HSE06 on r²SCAN+rVV10 geometries run on lanthanum-doped Hf0.25Zr0.75O2 in the polar Pca2_1 phase, La on 12.5% of cation sites with compensating V_O on 3.12% of O sites, zero stress, single Zr21Hf7La4O62 SQS, homogeneous polarization switching via Pbcm, O ions crossing the cation planes (remark: the polar phase is strongly distorted; includes an atom's hop to another site) finished: calculated VBM–CBM gap (at the transition state) = 4.63 eV
DFT-LDA run on Ca/Zr co-substituted AlN in the layered hexagonal phase, kept flat, with cation-site fractions of 8.33% and 8.33%, respectively, 0% biaxial strain relative to the wurtzite phase's (0001) plane, one Al40Ca4Zr4N48 SQS cell (remark: the same calculation in HSE06 missed its lab check) finished: calculated VBM–CBM gap (counting any defect levels) = 1.46 eV
HSE06 on r²SCAN+rVV10 geometries run on perovskite SrTiO3 with 4 Sr replaced by Ba in a supercell of 8 formula units, one quasi-random cell, (111) film at 0% biaxial strain, space group Cc (remark: not checked against measurements; for one orientation of the dopants) finished: calculated VBM–CBM gap = 3.61 eV
HSE06 on r²SCAN+rVV10 geometries run on strontium-doped Hf0.5Zr0.5O2 in the polar Pca2_1 phase, Sr on 3.12% of cation sites with compensating V_O on 1.56% of O sites, epitaxially strained to the (001) plane of the polar phase at -1% biaxial strain, in its own lowest-energy orientation, single Zr16Hf15SrO63 SQS (remark: not checked against measurements) finished: calculated VBM–CBM gap (counting any defect levels) = 5.22 eV
HSE06 on r²SCAN+rVV10 geometries run on vacancy-compensated Er-doped HfO2 in the antipolar Pbca structure, 6.25% Er on cation sites, 1.56% V_O on O sites, epitaxially strained to the (001) plane of the polar phase at +2% biaxial strain, in its own lowest-energy orientation, single Hf30Er2O63 SQS (remark: not checked against measurements; 4f levels left out) finished: calculated VBM–CBM gap (counting any defect levels) = 5.44 eV
HSE06 hybrid DFT run on Pca2₁ Hf0.5Zr0.5O2 with Ca on 3.12% and W on 3.12% of the cation sites, stress-free, Hf15Zr15CaWO64 SQS supercell, one configuration (remark: not checked against measurements) finished: calculated VBM–CBM gap (counting any defect levels) = 4.08 eV
HSE06 hybrid DFT run on Hf0.5Zr0.5O2:Ca,Ta (3.12 and 6.25 cat%, respectively) in the monoclinic P21/c phase, stress-free, Zr15Hf14Ta2CaO64 SQS supercell, one configuration (remark: not checked against measurements) finished: calculated VBM–CBM gap (counting any defect levels) = 5.21 eV
GGA-PBEsol run on HfO2, tetragonal, S.G. P42/nmc, cation sites 6.25% La and 6.25% V, stress-free, Hf28La2V2O64 SQS supercell, one configuration (remark: not checked against measurements; the tetragonal cell is distorted, and is tetragonal only on average) finished: calculated VBM–CBM gap (counting any defect levels) = 2.32 eV
HSE06 on r²SCAN+rVV10 geometries run on 6-layer WS2 slab with layer registry AbA BcB CaC AbA CaC BcB, anions in capitals, stacking sequence read from the bottom up, capital letters denote anions (remark: not checked against measurements) finished: calculated VBM–CBM gap = 1.60 eV
HSE06 on r²SCAN+rVV10 geometries run on 4-layer GaSe stack in AbbA BccB CaaC AccA stacking order, stacking sequence read from the bottom up, capital letters denote anions (remark: not checked against measurements) finished: calculated VBM–CBM gap = 2.13 eV
HSE06 on r²SCAN+rVV10 geometries run on antipolar o-Hf0.5Zr0.5O2 (Pbca) with 1.56% anion-site C doping compensated by V_O on 1.56% of O sites, stress-free, Hf16Zr16CO62 SQS supercell, one configuration (remark: not checked against measurements) finished: calculated VBM–CBM gap (counting any defect levels) = 3.40 eV
DFT-LDA run on indium-doped ZrO2 in the polar Pca2_1 phase, In on 6.25% of cation sites with compensating V_O on 1.56% of O sites, epitaxially strained to the (111) plane of the polar phase at 0% biaxial strain, in its own lowest-energy orientation, single Zr30In2O63 SQS (remark: not checked against measurements) finished: calculated VBM–CBM gap (counting any defect levels) = 3.41 eV